DFT results

formula, space group, theory, remark, highest-frequency Γ mode without LO–TO splitting [cm⁻¹]
zinc indium oxide ZnIn2O4, "Imma, #74", r2SCAN meta-GGA, without LO-TO splitting, 661